Computed values

Compound & Symmetry & Case & Theory & Result \\
\hline
monteponite (cadmium(II) oxide) & - & +1.5% biaxial strain in the (111) plane, other dimensions held & DFT-PBEsol & average nearest-neighbor distance 2.369 Å; minimum first-shell distance around Cd 2.369 Å; first-shell Cd bond distance (max.) 2.369 Å \\
cubic potassium selenide & Fm$\bar{3}$m & on the lattice of K2Te & DFT-PBEsol & average nearest-neighbor distance 3.494 Å; avg. NN distance at the Se site (8 neighbors) 3.494 Å \\
PbAlGeH & P3m1 & on the lattice of BaAlGeH & DFT-PBEsol & average nearest-neighbor distance 2.166 Å; avg. NN distance at the Pb site (3 neighbors) 2.613 Å \\
cubic lithium sulphide & Fm$\bar{3}$m & on the lattice of Li2Se & DFT-PBEsol & average nearest-neighbor distance 2.575 Å; avg. NN distance at the S site (8 neighbors) 2.575 Å \\
tetragonal NbRuGa$_2$ & I$\bar{4}$m2 & on the lattice of NbRuAl2 & DFT-PBEsol & average nearest-neighbor distance 2.754 Å; avg. NN distance at the Ga site (12 neighbors) 2.766 Å \\
w-indium(III) nitride & - & +4.5% biaxial strain in the (0001) plane, other dimensions held & DFT-PBEsol & average nearest-neighbor distance 2.206 Å; minimum first-shell distance around In 2.206 Å; first-shell In bond distance (max.) 2.226 Å \\
W2Ta & I4/mmm & on the lattice of W2Mo & DFT-PBEsol & average nearest-neighbor distance 2.709 Å; avg. NN distance at the Ta site (8 neighbors) 2.742 Å \\
3R-silver indium oxide & - & +1% biaxial strain in the (0001) plane, other dimensions held & DFT-PBEsol & average nearest-neighbor distance 2.102 Å; minimum first-shell distance around In 2.186 Å; first-shell In bond distance (max.) 2.186 Å \\
ZrC & Fm-3m & on the lattice of TaC & DFT-PBEsol & average nearest-neighbor distance 2.219 Å; avg. NN distance at the Zr site (6 neighbors) 2.219 Å \\
fluorite-type platinum dialuminide & Fm$\bar{3}$m & +4.5% biaxial strain in the (110) plane, other dimensions held & DFT-PBEsol & average nearest-neighbor distance 2.616 Å; minimum first-shell distance around Pt 2.616 Å; first-shell Pt bond distance (max.) 2.646 Å \\
cubic Pt$_7$Li & Fm$\bar{3}$m & on the lattice of Pt7Cu & DFT-PBEsol & average nearest-neighbor distance 2.745 Å; avg. NN distance at the Li site (12 neighbors) 2.745 Å \\
rhombohedral BeZnS$_2$ & R3m & +1.5% uniaxial strain along [0001], other dimensions held & DFT-PBEsol & average nearest-neighbor distance 2.165 Å; minimum first-shell distance around Be 2.099 Å; first-shell Be bond distance (max.) 2.184 Å \\